Formula; Space group; observed; Theory; ΔE_f [eV/atom]
Ca4Fe2Al2O11; I4/m, no. 87; -; r2SCAN meta-GGA; -2.72
SrBe2N2; P4/mbm, no. 127; -; r2SCAN meta-GGA; -1.20
CsTlF3; Fm-3m, no. 225; -; r2SCAN meta-GGA; -2.44
Li8Fe2Pd9; P-3m1, no. 164; -; r2SCAN meta-GGA; -0.34
K2LiBO3; C2/m, no. 12; -; r2SCAN meta-GGA; -2.15
LiIrSn4; I422, no. 97; -; DFT (PBE); -0.17
Sr2MnUO6; R-3; -; r2SCAN+U; -3.10
orthorhombic perovskite SrHfO3; Pnma, no. 62; formation enthalpy -426.26 kcal/mol (298 K); HSE06 hybrid DFT; -3.46